Computed values

Task: estimate the r²SCAN result for InGaP2 (Pmn21) ((001) in-plane biaxial strain of -2.25%, no out-of-plane cell relaxation).
Answer: energy relative to the unstrained cell 13.08 meV/atom and mean in-plane stress, positive in tension -4.290 GPa

Q: What does SevenNet-0+D3(BJ) (machine-learned potential) give for Mo2Se3Te (P3m1) (under biaxial strain of +1.2% in the (0001) plane)?
A: The energy relative to the unstrained cell is 3.639 meV/atom and the mean in-plane stress, positive in tension is 2.250 GPa.

Q: What does MACE-MPA-0 (machine-learned potential) give for w-BN (P63mc) (+1.5% uniaxial strain along [0001], other dimensions held)?
A: The energy relative to the unstrained cell is 3.832 meV/atom and the uniaxial stress, positive in tension is 13.61 GPa.

Q: What does PBEsol give for BaSrZr2O6 (Pmm2) (under uniaxial strain of +1.5% in the [001] direction)?
A: The energy relative to the unstrained cell is 1.903 meV/atom and the uniaxial stress, positive in tension is 2.681 GPa.

Task: estimate the PBEsol result for IrCoSi2 (P21) (under biaxial strain of +1% in the (001) plane).
Answer: energy relative to the unstrained cell 2.281 meV/atom and mean in-plane stress, positive in tension 3.113 GPa

Q: What does rigid-ion Morse (force field) give for Mg3ZnO4 (C2/m) (under biaxial strain of -3.6% in the (001) plane)?
A: The energy relative to the unstrained cell is 29.35 meV/atom and the mean in-plane stress, positive in tension is -14.80 GPa.

Q: What does PBE give for SnSiC2 (P-4m2) ((001) in-plane biaxial strain of +2.4%, no out-of-plane cell relaxation)?
A: The energy relative to the unstrained cell is 17.12 meV/atom and the mean in-plane stress, positive in tension is 8.341 GPa.

Task: estimate the PET-OMat-S (machine-learned potential) result for LaPrCl6 (P-6) (under biaxial strain of +2.4% in the (0001) plane).
Answer: energy relative to the unstrained cell 3.543 meV/atom and mean in-plane stress, positive in tension 0.757 GPa

Task: estimate the PET-OMAD-S (machine-learned potential) result for NbO2 (C2/m) (under uniaxial strain of -1.5% in the [001] direction).
Answer: energy relative to the unstrained cell 1.376 meV/atom and uniaxial stress, positive in tension -2.213 GPa

Task: estimate the PW91 result for MgZn3O4 (Cm) (under uniaxial strain of +3% in the [001] direction).
Answer: energy relative to the unstrained cell 3.620 meV/atom and uniaxial stress, positive in tension 3.446 GPa

Q: What does MACE-MPA-0 (machine-learned potential) give for PtNi5 (Cmmm) (under uniaxial strain of -1% in the [001] direction)?
A: The energy relative to the unstrained cell is 0.579 meV/atom and the uniaxial stress, positive in tension is -1.559 GPa.

Task: estimate the WC result for CsCl-type LuAu (under biaxial strain of +1% in the (001) plane) (remark: doubtful).
Answer: energy relative to the unstrained cell -1.066 meV/atom